According to r2SCAN+rVV10, the reaction HfCpCl3 → C5H4Cl3Hf* + H* (by C-H scission; HfCpCl3 = trichloro(cyclopentadienyl)hafnium) on clean (0001) facet of Ru (lateral cell area: 1.01 nm²) has a transition-state Bader charge of the reacting Ru atom of 0.10 e, a transition-state Bader charge of the reacting C atom of -0.32 e and a transition-state Bader charge of the reacting H atom of -0.03 e.